First-principles data

When a neutral Sb vacancy (site 3 of 4) in Zr3Pd4Sb4 (P1) (33-atom cell, from the pure elements) is calculated with LDA (remark: doubtful: it includes the strain energy of another functional's geometry), the formation energy E$_f$ is 3.5 eV.
When a neutral Li interstitial in EuTa2O6 (P4/mmm) (36-atom cell, from the pure elements) is calculated with MACE-MPA-0 (machine-learned potential), the formation energy E$_f$ is -0.7 eV.
When a neutral Al vacancy (site 2 of 2) in InAl2N3 (R3) (24-atom cell, from the pure elements) is calculated with GGA-PBEsol, the formation energy E$_f$ is 9.5 eV.
When a neutral Zn monovacancy (site 1 of 3) in MgZnO$_2$ (Pmm2) (32-atom cell, from the pure elements) is calculated with vdW-DF-cx (remark: doubtful: it includes the strain energy of another functional's geometry), the formation energy E$_f$ is 6.3 eV.